DFT results

DFT (PBEsol) predicts that CoAu4 (P-1) has a total magnetic moment per atom of 0.00 Bohr magnetons per atom.
r2SCAN meta-GGA gives Mg4Co2O7 (Cmc21) a total magnetic moment per atom of 0.00 Bohr magnetons per atom.
PW91 gives iron carbide (#62) ((001) in-plane biaxial strain of -2.4%) a total magnetic moment per atom of 1.19 Bohr magnetons per atom. Experimentally, unstrained Fe3C (cementite, Pnma) has a saturation moment per atom of 1.2 μB (291 K, average per Fe atom at 18 C).
PW91 gives NiCoIn (#194) (at a pressure of 16 GPa) (remark: doubtful) a total magnetic moment per atom of 0.09 Bohr magnetons per atom.